DFT results

Compound & Symmetry & Case & Functional & Ionization potential [eV] \\
\hline
Cd$_{3}$(BO$_{3}$)$_{2}$(0 1 1) & #58 & top layer O, then CdO, from the bulk band edges & DFT-r2SCAN & 5.79 \\
Sr4OCl6 & P63mc & (10-10) surface, ending in Cl over 2 Cl, from the bulk band edges & r2SCAN+rVV10 & 6.69 \\